Computed values

| crystal | space group | theory | polycrystalline P-wave velocity [km s⁻¹] | S-wave velocity of the polycrystalline material [km s⁻¹] | Debye temperature derived from elastic moduli [K] | measured |
|---|---|---|---|---|---|---|
| zinc-blende TiC | F-43m | PET-OMAD-S (machine-learned potential) | 7.719 | 3.604 | 515.7 | TiC (Fm-3m): longitudinal speed of sound = 10.03 km/s (298 K), transverse speed of sound = 6.1 km/s (ceramic, 96% dense, pulse-echo ultrasonic), Debye temperature = 940 K (from elastic constants, per gram-atom of alloy) |